HSE06 on r²SCAN geometries predicts that an O atom (bonded to 3 In and 1 Zn; 3.93 Å from the defect) at an O vacancy holding two H (charge +2; as one H on metal and a hydroxyl; the missing O was bonded to 2 Ga and 1 Zn; nearest metals Ga at 1.8 Å, Ga at 1.9 Å, Zn at 2.5 Å, Zn at 3.9 Å and Ga at 3.9 Å) in amorphous InGaZnO4 (remark: such values missed their lab check; a learned potential made the glass) has a C_Q(¹⁷O) of -2.44 MHz.